Compound; Symmetry; System; Method; Strain energy [meV atom⁻¹]; Stress in shear [GPa]
Hg2Zn2S3Te; P3m1; +6.75% shear strain between [1-100] and [0001]; Stillinger-Weber (force field); 7.041; 1.355